revTPSS run on Rh4Si5 (P21/m), interstitial H finished: change of the cell's net moment with one H atom added = 0.00 μB
DFT (r2SCAN) run on tetragonal Er3Mg4 (I4/mmm, no. 139), point defect H_{i} (remark: 4f moments left out) finished: change of the cell's net moment with one H atom added = 0.44 μB
r²SCAN+rVV10 run on Ba2Zn2P3 (C2/m), interstitial H finished: change of the cell's net moment with one H atom added = 0.00 μB
DFT (r2SCAN) run on hexagonal TiOsP (P-62m, no. 189), point defect H_{i} finished: change of the cell's net moment with one H atom added = 0.00 μB
revTPSS run on orthorhombic CaAgIn4 (Cmcm, no. 63), point defect H_{i} finished: change of the cell's net moment with one H atom added = 0.00 μB
DFT (r2SCAN) run on BaMg5Hg2 (Immm), interstitial H finished: change of the cell's net moment with one H atom added = 0.00 μB
DFT (r2SCAN) run on orthorhombic V3C2 (Cmcm, no. 63), point defect H_{i} finished: change of the cell's net moment with one H atom added = 0.00 μB, binding energy of one added H atom = -0.121 eV
DFT (r2SCAN) run on hexagonal LaMgPd (P-62m, no. 189), point defect H_{i} finished: change of the cell's net moment with one H atom added = 0.00 μB